DFT results

Task: estimate the detailed balance with unit sticking on RPBE//rev-vdW-DF2 result for HCHO(ads) on W(110) (remark: the same calculation in rev-vdW-DF2 missed its lab check on binding energies).
Answer: log10 k$_{des}$ (s⁻¹) at 200 °C 0.0, log10 k$_{des}$ (s⁻¹) at 300 °C 3.0 and log10 k$_{des}$ (s⁻¹) at 400 °C 5.1

Q: What does r2SCAN on HSE06 geometries give for As on N's site in wurtzite AlN (P63mc) (charge +1, spin 1/2, about C3v symmetry)?
A: The total spin-up minus spin-down population of the Al atoms is 0.14 electrons, the total spin-up minus spin-down population of the As atoms is 0.47 electrons and the total spin-up minus spin-down population of the N atoms is 0.39 electrons.

Task: estimate the one-shot HSE06 on r2SCAN+rVV10 orbitals and geometries result for a free-standing (001) film of 6 cation layers cut from β (C2/m) Ga2O3 (indexed on a 12.2 × 3.0 × 5.8 Å cell, 2×1 cell, with 1 × (O replaced by 2 F) on each face per 37 Å² cell) (remark: not checked against measurements; the k-mesh can miss a band edge).
Answer: E$_{vac}$ − E$_{CBM}$(bulk) averaged over both faces 5.31 eV

Q: What does r2SCAN meta-GGA give for an O atom (bonded to 4 Zn; to 1 In and 3 Zn without the defect; 2.07 Å from the defect) at an O vacancy (charge +2; the missing O was bonded to 1 In and 2 Zn; nearest metals Zn at 1.9 Å, Zn at 2.3 Å, In at 2.4 Å, Zn at 3.3 Å and In at 3.3 Å) in a-InGaZnO$_4$ cooled at a rate of 270 × 10¹² K/s (remark: such values missed their lab check; a learned potential made the glass)?
A: The nuclear quadrupole coupling constant C_Q of ¹⁷O is 3.11 MHz and the η (EFG) is 0.29.

Q: What does transition-state theory on HSE06-D3(BJ)//r2SCAN+rVV10 give for the reaction [C2H3O2]* + CoCp2 → C5H5* + [C2H3O2]Co(C5H5) (CoCp2 = bis(cyclopentadienyl)cobalt) at a full inhibitor layer of acetic acid (bound by AcOH + OH* → C2H3O2* + H2O; 3.4 per nm²) on amorphous SiO2 with 4.1 OH per nm² (1.45 nm² cell, gas at 10 Pa) (remark: not checked against measurements; a higher saddle may lie on the way; from a constrained structure, not a true saddle; one patch of a glass that a learned potential made; the slab has a lower form; with estimated vibrations)?
A: The base-10 logarithm of the unimolecular rate constant from the adsorbed state in s⁻¹ at 250 °C is -5.7.

Q: What does DFT (PBEsol) give for substitutional V on the Ti site at a prismatic ⟨a⟩ edge dislocation in Ti (P6$_3$/mmc) (b = 1/3⟨11-20⟩, line direction [0001], slip plane (1$\bar{1}$00), one defect per 9.2 Å of dislocation line) (remark: the same calculation in r2SCAN missed its lab check in other metals)?
A: The defect–dislocation interaction energy, with attraction counted as positive is 0.38 eV.

Task: estimate the transition-state theory on HSE06-D3(BJ)//r2SCAN+rVV10 result for the reaction O-H* + Ru(EtCp)2 → O-Ru(EtCp)* + EtCpH (Ru(EtCp)2 = bis(ethylcyclopentadienyl)ruthenium) at a full inhibitor layer of butanethiol (bound by BuSH + OH* → C4H9S* + H2O; 3.0 per nm²) on hydroxylated monoclinic ZrO$_2$ ($\bar{1}$11) surface with a bridging OH density of 4.5 nm⁻² (supercell area 1.33 nm², p$_{gas}$ = 10 Pa) (remark: not checked against measurements; from a constrained structure, not a true saddle; with estimated vibrations).
Answer: base-10 logarithm of the unimolecular rate constant from the adsorbed state in s⁻¹ at 250 °C -23.2

Q: What does HSE06 (relaxed in HSE06) give for interstitial F in non-crystalline Ga-Zn oxide of metal ratio Ga:Zn = 5:1 (site where it relaxes to a fluoride ion in charge state -1, F coordinated to two Ga atoms at 1.98 and 2.06 Å, E$_F$ at the CBM, relative to ½F$_2$) (remark: a learned potential made the glass; not checked against measurements; one site in one model)?
A: The ΔE$_f$ (charge -1) is -3.30 eV.